Calculated properties

tetragonal RuIr6Ga (P4/mmm), substitutional Hg impurity at the Ga site (Hg_{Ga}), 1 in 4 | hybrid DFT (HSE06) | D(E) averaged from about 0.4 eV below to about 0.4 eV above EF 0.497 states/eV per atom